DFT results

* monoclinic Pd2HfO5 [P2/m, #10]: r2SCAN V/N 11.8 A^3/atom
* monoclinic GeIrF8 [C2/c, #15]: r2SCAN calculated smallest direct band-gap energy E_g,dir 0.77 eV
* Ca2MgBe6Al3P9 [P63]: diffusion Monte Carlo on cohesion (with LDA's fixed nodes) E_coh (DMC) 3.79 eV atom⁻¹
* cubic CaNiO2 [Fd-3m, #227]: harmonic phonons (r²SCAN+U, with PBEsol+U's Born charges) softest zone-centre optic mode frequency (r²SCAN+U, negative when imaginary) 158 1/cm, ω_max(Γ) (r2SCAN+U, no LO-TO splitting) 529 1/cm, lowest phonon frequency at cell-doubling wave vectors (r2SCAN+U, negative if imaginary) 120 1/cm, lowest phonon frequency ω_min in r2SCAN+U (negative if imaginary, otherwise set to 0) 0 1/cm, maximum phonon frequency ω_max calculated with r²SCAN+U 580 1/cm, ⟨ω_ph⟩ (r2SCAN+U) 314 1/cm
* monoclinic W3Co2Al [P21/m, #11]: r2SCAN V/N 13.8 A^3/atom
* tetragonal Fe3CoAl4 [I4/mmm, #139]: r2SCAN E_form -0.26 eV atom⁻¹
* MgZr2SnO6 [P21/c]: r²SCAN+rVV10 D_calc 5.35 g/cc, energy relative to competing phases 70 meV atom⁻¹, E_coh 6.54 eV atom⁻¹
* monoclinic CsKCoH3 [C2/m, #12]: r2SCAN site magnetic moment (max.) 1.47 μ_B, saturation magnetization 0.00 T, unsigned degree of spin polarisation at E_F 0.00 %, E(lowest non-FM order) − E(FM) -54 meV per magnetic atom
* orthorhombic Cu3PdO4 [Pmmm, #47]: r²SCAN+U D_calc 6.67 g/cc
* tetragonal TaNb4Fe4P4 (100) [I4/m, #87]: r2SCAN E_vac − E_F 4.23 eV
* orthorhombic perovskite GdRuO3, u: 6.5, double counting: following, bands: pbesol, kelvin: 600: PBEsol+DMFT at 600 K with U = 6.5 eV, paramagnetic DMFT bandgap E_g in the PM phase 0.0 eV, largest long-lived local moment along one axis in paramagnetic DMFT 0.89 μ_B, largest instantaneous local magnetic moment along one axis from DMFT 1.41 μ_B
* trigonal CoMnCr2Te6 [P-31m, #162]: r2SCAN site magnetic moment (max.) 4.13 μ_B, saturation magnetization 0.47 T, unsigned degree of spin polarisation at E_F 64 %, E(lowest non-FM order) − E(FM) 36 meV per magnetic atom
* BaSr2MoSe6 [P1]: r2SCAN calculated E_g 0.63 eV
* triclinic TiMo4Ga2 [P-1, #2]: r2SCAN calculated E_g 0.00 eV
* orthorhombic Ti2SiO6 [P222, #16]: r2SCAN E_form -3.19 eV atom⁻¹
* rhombohedral Sc3VO6 (21-34) [R-3, #148]: r2SCAN ionization potential 3.27 eV